crystal; space group; system; theory; ¹¹B Fermi contact term A_iso [MHz]; dipolar hyperfine coupling T of ¹¹B (A∥ = a_iso + 2T) [MHz]; e²qQ/h for ¹¹B [MHz]; spin density integrated over the atom's Voronoi cell [electrons]
h-BN; P63/mmc; C on N's site next to O on N's site, at the measured lattice, charge +1, spin 1/2, about Cs symmetry, nucleus: B with 1 N at 1.40 Å, 1 C at 1.49 Å and 1 O at 1.49 Å, 1.49 Å from the atom with the most spin; PBEsol on HSE06 geometries; -15.7; -2.77; -3.72; 0.056